Calculated properties

r²SCAN shifted to the HSE06 gap run on LiH2PO4 (Pna21) finished: lowest photon energy with direct absorption coefficient α_dir ≥ 1 μm⁻¹ = 8.58 eV, calculated absorption edge offset above Eg = 1.03 eV, lowest photon energy with direct absorption coefficient α_dir ≥ 10 μm⁻¹ = 9.34 eV, direct-transition absorption coefficient α(589 nm) = 0.00 per μm, η_max of an ideal 0.5 μm thick solar cell (direct transitions only) = 0.0 %
r²SCAN+rVV10 shifted to the HSE06 gap run on C₇H₆N₂S₂ (P2₁/c) finished: lowest photon energy with direct absorption coefficient α_dir ≥ 1 μm⁻¹ = 3.68 eV, calculated absorption edge offset above Eg = 0.18 eV, lowest photon energy with direct absorption coefficient α_dir ≥ 10 μm⁻¹ = 3.73 eV, direct-transition absorption coefficient α(589 nm) = 0.00 per μm, η_max of an ideal 0.5 μm thick solar cell (direct transitions only) = 0.7 %